Simulation summary

Within r2SCAN+rVV10, the etch step (*Ge)(*GeH)(*Si)SiH + H(g) → (*Ge)(*GeH)SiH2 + *Si• (H• breaking the Si-Si back bond) on Si0.5Ge0.5(100)-(2×1), with one H on each dimer atom (at a site with one Si that starts bonded to H at 1.49, Si at 2.36, Ge at 2.40 and Ge at 2.45 Å, whose 2.36 Å bond breaks, 1.22 nm² cell) (remark: its k-points omit Γ, so the gap may be too wide; one random arrangement of the alloy) is found to have an energy of the highest occupied state of the initial slab, referenced to vacuum of -5.06 eV and a lowest unoccupied orbital energy of the initial slab on the absolute vacuum scale of -3.38 eV. The etch step (*O)GeF3 + HF(g) → *OH + GeF4(g) (HF breaking the last Ge-O back bond; once the site has reacted with 2 HF; Ge in place of the reacting Si atom; the site also has a dative bond to *OH) on α-cristobalite SiO2(101) with 4.9 single silanols per nm² (1.63 nm² cell) was studied in r2SCAN+rVV10 (remark: the reference surface relaxed to a lower form), where its energy of the highest occupied state of the initial slab, referenced to vacuum equals -8.26 eV, its lowest unoccupied orbital energy of the initial slab on the absolute vacuum scale equals -2.40 eV, its E_HOMO of the reacted slab (E_vac = 0, any gas product removed) equals -8.02 eV and its lowest unoccupied energy level of the slab relative to vacuum after the reaction step and removal of any gaseous product equals -1.41 eV. Within r2SCAN+rVV10, the etch step (*N)2(*NH)SiBr + HF(g) → (*N)2SiBrF···*NH2 (HF adding across the Si-N back bond (to *NH)) on β-Si3N4(0001) with NH2 and NH coverages of 6.0 and 6.0 nm⁻² (1.50 nm² cell) is found to have an energy of the highest occupied state of the initial slab, referenced to vacuum of -4.57 eV, a lowest unoccupied orbital energy of the initial slab on the absolute vacuum scale of -0.64 eV and an outward dipole moment of the cell at the TS relative to the unreacted surface of -0.07 e Å. Within r2SCAN+rVV10, a full inhibitor layer of butanethiol (bound by BuSH + OH* → C4H9S* + H2O) on hydroxylated rutile SnO2(110), with 4.7 terminal OH and 4.7 bridging OH per nm² (1.29 nm² cell, 3.1 molecules per nm²) (remark: this layer may not form) is found to have a highest occupied level of the slab relative to vacuum of -5.37 eV and an E_LUMO of the slab relative to E_vac of -4.64 eV.